First-principles data

Cu2 O4 Ti1 in P21/c, no. 14
functional: DFT-r2SCAN
magnetic moment: 0.00 μB per atom

CaMg3Te4 in R-3m
functional: r²SCAN+rVV10
magnetic moment: 0.00 μB per atom

wurtzite InBi
functional: r²SCAN+rVV10
magnetic moment: 0.00 μB per atom

MoNi3As3 in Pbcm
functional: r²SCAN+rVV10
magnetic moment: 0.00 μB per atom

In2 O5 Sn1 in P63/mmc, no. 194
functional: r²SCAN+rVV10
magnetic moment: 0.00 μB per atom

Al3 Bi1 O6 in P-31m, no. 162
functional: r²SCAN+rVV10
magnetic moment: 0.00 μB per atom

Ni2Ga2O5 in C2
functional: r²SCAN+U
magnetic moment: 0.11 μB per atom

Li4 Nb1 O5 in P-1, no. 2
functional: DFT-r2SCAN
remark: the magnetic order is undecided
magnetic moment: 0.10 μB per atom

Ni1 O1 in P63/mmc, no. 194
functional: r²SCAN+U
magnetic moment: 0.00 μB per atom

Ba6 F36 H1 In6 Li6 N1 O1 in P1, no. 1
functional: DFT-r2SCAN
magnetic moment: 0.00 μB per atom

La3 O4 in R-3m, no. 166
functional: DFT-r2SCAN
remark: the magnetic order is undecided
magnetic moment: 0.07 μB per atom

Ba2 Cu1 Ta1 Te5 in Pm, no. 6
functional: DFT-r2SCAN
magnetic moment: 0.00 μB per atom

Cu1 Ni2 S4 in Fd-3m, no. 227
functional: DFT-r2SCAN
magnetic moment: 0.14 μB per atom

Ag1 Ge1 Si1 Te4 in Pbcm, no. 57
functional: r²SCAN+rVV10
magnetic moment: 0.00 μB per atom

Cl14 Fe3 K4 Li1 in C2/m, no. 12
functional: r²SCAN+U+rVV10
magnetic moment: 0.00 μB per atom

Na2ZnBe2O4 in Cm
functional: DFT-r2SCAN
magnetic moment: 0.00 μB per atom

HfTaMoSe6 in Pm
functional: r²SCAN+rVV10
magnetic moment: 0.00 μB per atom

Ni1 Pa1 in I213, no. 199
functional: DFT-r2SCAN
magnetic moment: 0.00 μB per atom

B3 Bi1 O6 in C2, no. 5
functional: r²SCAN+rVV10
magnetic moment: 0.00 μB per atom

Ce1 N2 P2 Th2 in R-3m, no. 166
functional: DFT-r2SCAN
magnetic moment: 0.00 μB per atom

Si2BAs in P-4
functional: DFT-r2SCAN
magnetic moment: 0.00 μB per atom

B1 Mg1 Ni1 O4 in Pnma, no. 62
functional: r²SCAN+U
magnetic moment: 0.00 μB per atom

Au1 Hg1 Te2 in C2/m, no. 12
functional: r²SCAN+rVV10
magnetic moment: 0.00 μB per atom

Be8 Co2 Mg1 Si1 in P-4m2, no. 115
functional: DFT-r2SCAN
magnetic moment: 0.00 μB per atom